Calculated properties

Compound	Symmetry	Case	Theory	Lowest optical phonon at the zone centre (negative if imaginary) [cm⁻¹]
ZnMgS<sub>2</sub>	P-4m2	+1.5% (001) biaxial strain	SevenNet-l3i5 (machine-learned potential)	103.3
PtTe<sub>2</sub>O<sub>8</sub>	C2/m	-	rev-vdW-DF2	61.89